DFT results

rev-vdW-DF2//r2SCAN+rVV10 run on Mo (110), bare, reaction Ru(tmm)(CO)3 → Ru(tmm)(CO)2* + CO* (Ru(tmm)(CO)3 = tricarbonyl(trimethylenemethane)ruthenium) at a full inhibitor layer of 3-hexyne (bound by hexyne → C6H9* + ½ H2; 3.3 per nm²), lateral cell area: 1.54 nm² (remark: not checked against measurements) finished: final-state energy with products adsorbed, relative to reactants at infinite separation = -0.26 eV
optB88-vdW//rev-vdW-DF2 run on the reaction C2H4* → CH2CH* + H* on Ru(0001) precovered with 9.8 CH per nm², 1.02 nm² cell (remark: not checked against measurements) finished: energy of reaction with all species adsorbed separately = -0.22 eV